DFT results

monoclinic La3Pt2Zn4 in C2/m, neutral La self-interstitial, 27-atom simulation cell
functional: DFT (r2SCAN)
largest shift of a host atom: 1.715 Å

monoclinic Ca5Al4 in C2/m, neutral vacant Al site (next to 2 Al), 36-atom simulation cell
functional: DFT (r2SCAN)
largest shift of a host atom: 1.009 Å